TM predicts that ordered Sn₀.₆Si₀.₄ (R3̄m, rhombohedral) has a N(E) within ~0.2 eV of EF of 0.057 states/eV per atom. PET-OMat-S (machine-learned potential) gives Sr₂Ru₄Si₂AsP (Amm2, orthorhombic) a cell volume per atom of 18.7 A^3/atom. SG4 gives Cs₃KGaI₅ (P1, triclinic) (remark: doubtful) a hole effective mass (harmonic mean over directions) of 2.216 m₀. r2SCAN+SOC gives ordered Hf₀.₅Zr₂.₅As₄ (I4̄, tetragonal) a heat of formation of -1.05 eV/atom.